Simulation summary

## MgInCu3Ag [R3m]
HSE12s results
cell volume per atom: 16.1 Å³/atom